{"formula": "the gas-phase dissociative ionization e⁻ + Htfac → CH3C(O)CHC(CF2)OH⁺ + F + 2 e⁻", "case": "parent molecule: trifluoroacetylacetone (enol)", "xc": "B2GP-PLYP-D3(BJ)//ωB97X-D3(BJ)", "remark": "this method's mean absolute error is over its lab check's limit", "E_th (thermochemical, 0 K) [eV]": 12.79}
{"formula": "gas-phase dissociative electron attachment e⁻ + SiMe3(dmae) → SiMe2(dmae)⁻ + CH3", "case": "dmae: 2-dimethylaminoethoxo", "xc": "B2GP-PLYP-D3(BJ)//ωB97X-D3(BJ)", "remark": "not checked against measurements", "E_th (thermochemical, 0 K) [eV]": 2.99}
{"formula": "gas-phase ion-pair formation e⁻ + RuCp(SiH3)(CO) → Ru(SiH3)(CO)⁺ (rearranged) + Cp⁻ + e⁻", "xc": "r2SCAN-D4//ωB97X-D3(BJ)", "remark": "not checked against measurements", "E_th (thermochemical, 0 K) [eV]": 9.57}
{"formula": "process HF(g) + e⁻ → F(g) + H⁺(g) + 2e⁻", "xc": "r2SCAN-D4//ωB97X-D3(BJ)", "remark": "not checked against measurements", "E_th (thermochemical, 0 K) [eV]": 19.29}
{"formula": "gas-phase dissociative ionization e⁻ + IrH(chd) → IrH + chd⁺ + 2 e⁻", "case": "chd: 1,3-cyclohexadiene", "xc": "r2SCAN-D4//ωB97X-D3(BJ)", "remark": "not checked against measurements", "E_th (thermochemical, 0 K) [eV]": 10.96}
{"formula": "gas-phase ion-pair dissociation e⁻ + IrI(CO)2 → Ir(CO)2⁺ + I⁻ + e⁻", "xc": "B2GP-PLYP-D3(BJ)//ωB97X-D3(BJ)", "remark": "not checked against measurements; a ground state's spin is unsure", "E_th (thermochemical, 0 K) [eV]": 8.56}
{"formula": "gas-phase DEA reaction FeOBr + e⁻ → FeBr⁻ + O", "xc": "r2SCAN-D4//ωB97X-D3(BJ)", "remark": "not checked against measurements", "E_th (thermochemical, 0 K) [eV]": 3.38}
{"formula": "the gas-phase dissociative ionization e⁻ + Al(SiCl3)Cl2 → AlCl2⁺ + SiCl3 + 2 e⁻", "xc": "r2SCAN-D4//ωB97X-D3(BJ)", "remark": "not checked against measurements", "E_th (thermochemical, 0 K) [eV]": 10.69}
{"formula": "the gas-phase dissociative ionization e⁻ + HNEtMe → NHEt⁺ (rearranged) + CH3 + 2 e⁻", "case": "parent molecule: ethylmethylamine", "xc": "ωB97M-V//ωB97X-D3(BJ)", "E_th (thermochemical, 0 K) [eV]": 8.71}
{"formula": "gas-phase dissociative ionization e⁻ + WCp(NO) → W(NO)⁺ + Cp + 2 e⁻", "xc": "B2GP-PLYP-D3(BJ)//ωB97X-D3(BJ)", "remark": "not checked against measurements; a ground state's spin is unsure; spin-contaminated", "E_th (thermochemical, 0 K) [eV]": 12.59}
{"formula": "gas-phase ion-pair formation e⁻ + NiF(acac) → Ni(acac)⁺ + F⁻ + e⁻", "case": "acac: acetylacetonato", "xc": "PBE0-D3(BJ)//ωB97X-D3(BJ)", "remark": "not checked against measurements", "E_th (thermochemical, 0 K) [eV]": 8.51}
{"formula": "the gas-phase dissociative electron attachment e⁻ + MoOCl(NEtMe) → MoCl(NEtMe)⁻ + O", "xc": "ωB97M-V//ωB97X-D3(BJ)", "remark": "not checked against measurements; a ground state's spin is unsure", "E_th (thermochemical, 0 K) [eV]": 5.39}